DFT results

When hexagonal Sc3CuAl3Ge2 [P-62m] is calculated with DFT-r2SCAN, the 4s orbital population per Ge atom (occupied states) is 1.3, the EF-referenced center of mass of the occupied Ge 4s partial DOS is -9.33 eV, the 4p orbital population per Ge atom (occupied states) is 3.2 and the EF-referenced center of mass of the occupied Ge 4p partial DOS is -3.34 eV.